Simulation summary

Task: estimate the SevenNet-l3i5 (machine-learned potential) result for Zn₄SnSiO₈ (F4̄3m, #216).
Answer: bulk elastic modulus 154 GPa

Q: What does vdW-DF give for Pt (Fm-3m)?
A: The bulk elastic modulus is 206 GPa.
Experimentally, it has a bulk modulus of 273 GPa (300 K, isothermal, fitted with high-temperature data, X-ray diffraction compression).